Calculated properties

Ge vacancy near the SiO2 interface with fully relaxed (001)-oriented Si0.25Ge0.75, 9.0 Å from interface 2 on the Si0.25Ge0.75 side, at a site with 3 Ge and 1 Si nearest neighbours by HSE06 (remark: one site in one model; this method missed its lab check) → isotropic hyperfine coupling constant A_iso of the 73Ge nucleus with the most spin density, charge state -1 -144.7 MHz
interstitial hydrogen near the Al2O3/Ge(001) heterointerface, 0.7 Å into the amorphous Al2O3 from interface 1, the upper (001) face of Ge against Al2O3, bonded to 1 O at charge +1, bonded to 1 O at charge -1 by HSE06 (remark: one site in one model; the H stays a proton, with its electrons on the stack's own atoms; this method missed its lab check) → isotropic hyperfine coupling constant A_iso of the 73Ge nucleus with the most spin density, charge state 0 -355.1 MHz